[GGA-PBE] trigonal TiWN (No. 156): density of states N(E) averaged over approximately EF ± 0.4 eV = 0.434 states/eV per atom
[GGA-PBEsol] orthorhombic GeSi₅(010) slab (No. 44), hydrogen-terminated film, 11.6 Å thick: ionization energy = 4.55 eV
[r²SCAN] orthorhombic MnCo₂Ni (No. 25), neutral Co vacancy (next to 6 Co, 4 Mn and 2 Ni), 32-atom cell, μi = μi(pure element) (remark: doubtful: it includes the strain energy of another functional's geometry): defect formation energy = 1.46 eV
[DFT-LDA] GeSb2S2Te2 (R3m), Si substituting for Sb (next to 3 S and 3 Te), 1 in 8: substitution energy E_sub = -0.04 eV